## bare W(110), Mo(C6H6)2 adsorbed on a full inhibitor layer of aniline (bound by aniline → C6H6N* + ½ H2; 2.0 per nm²), 1.48 nm² cell, gas at 10 Pa
transition-state theory on r2SCAN+rVV10 results
remark: not checked against measurements; a structure isn't fully relaxed; with estimated vibrations
base-10 logarithm of the equilibrium fractional coverage of the intact adsorbate at 250 °C, without reactions: -4.5

## O vacancy holding one H in amorphous Ga-Zn oxide (Ga:Zn = 5:1)
HSE06 (relaxed in HSE06) results
remark: a learned potential made the glass; not checked against measurements; the RPA puts such levels lower in energy
standard deviation among sites of the thermodynamic charge transition level (+1/-1): 0.27 eV
standard deviation among sites of the charge-state transition level (+1/-1), after any energetically downhill hop in either charge state: 0.22 eV

## amorphous In-Ga-Zn-O (In:Ga:Zn = 1:3:6), O atom (bonded to 1 In, 1 Ga and 1 Zn; 3.64 Å from the defect) at an O vacancy (charge 0; the missing O was bonded to 1 Ga and 2 Zn; nearest metals Zn at 1.6 Å, Ga at 1.6 Å, Zn at 2.2 Å, Zn at 2.6 Å and Ga at 3.3 Å)
DFT-r2SCAN results
remark: not checked against measurements; a learned potential made the glass; with the core hole its sign may differ
initial-state O 1s core-level binding energy shift relative to the O average in the defect-free film: -0.43 eV
O 1s binding energy shift in the initial-state approximation, relative to the same atom without the defect: 0.00 eV

## a free-standing (011) film of 8 cation layers cut from polar orthorhombic (Pca21) ZrO2, polar axis c, with 1 × (O replaced by NH) on each face per 38 Å² cell, faces named by its polarization as cut
LDA on r2SCAN+rVV10 geometries results
remark: not checked against measurements; the film left that phase as it relaxed, and what it became depends on the search
area-normalized excess energy ΔE/2A (average of both faces, relative to the crystal and free NH3 and H2O at 0 K): 1.918 J/m²
ΔE vs. bulk m-phase (P21/c) and free NH3 and H2O at 0 K: 606.1 meV per cation

## amorphous Al2O3 with 7.2 OH per nm², reaction Ru(tmm)(CO)3 → Ru(tmm)(CO)2* + CO (Ru(tmm)(CO)3 = tricarbonyl(trimethylenemethane)ruthenium) at a full inhibitor layer of (dimethylamino)trimethylsilane (bound by SiMe3(NMe2) + H* → SiC3H9* + C2H7N; 2.7 per nm²), less one molecule per cell,, 1.11 nm² cell, gas at 10 Pa
transition-state theory on rev-vdW-DF2//r2SCAN+rVV10 results
remark: not checked against measurements; one patch of a glass that a learned potential made; the slab has a lower form; with estimated vibrations
log₁₀ of the net reaction rate per surface site (s⁻¹) at 150 °C, side reactions ignored: -15.7
log₁₀ of the net reaction rate per surface site (s⁻¹) at 250 °C, side reactions ignored: -12.8
log₁₀ of the net reaction rate per surface site (s⁻¹) at 350 °C, side reactions ignored: -10.8

## Σ65 (810)[001] symmetric tilt grain boundary in fcc Rh
RPBE results
remark: not checked against measurements
work of separation per unit area: 3.08 J/m²

## amorphous In-Ga-Zn-O (In:Ga:Zn = 2:1:1), Ga atom (with a share of the trapped electrons; neighbours O at 2.01, 2.04, 2.05 and 2.13 Å; nearest metal Zn at 2.69 Å; 1.56 Å from the defect) at an O vacancy (charge 0; the missing O was bonded to 2 Ga and 1 Zn; nearest metals Zn at 1.5 Å, Ga at 1.6 Å, Ga at 2.3 Å, Ga at 2.5 Å and Ga at 3.4 Å)
HSE06 on r2SCAN geometries results
remark: such values missed their lab check; a learned potential made the glass
nuclear quadrupole coupling constant C_Q of ⁷¹Ga: -13.1 MHz
η (EFG): 0.47

## α-quartz silicon dioxide, interstitial carbon atom (C_i), charge +1, spin 1/2, about C1 symmetry, nucleus: O with 2 Si at 1.58 to 1.64 Å, 3.03 Å from the atom with the most spin
DFT-HSE06 results
remark: a lower, rearranged state exists
isotropic hyperfine parameter a for ¹⁷O: -10.1 MHz
anisotropic ¹⁷O hyperfine coupling constant b (A∥ = a + 2b): -4.21 MHz
¹⁷O quadrupole coupling constant: -5.43 MHz
quadrupole asymmetry parameter: 0.25
N↑ − N↓ in the atom's Voronoi cell: 0.021 electrons
s-orbital spin population in the atom's PAW sphere: 0.001 electrons